Calculated properties

r2SCAN+D3(BJ) predicts that COSe [R3m, #160] (using the COS cell parameters) has a calculated minimum direct band gap of 4.288 eV.
LDA predicts that AlHBrI [P-3m1, #164] has a ΔE_f of -0.5 eV/atom.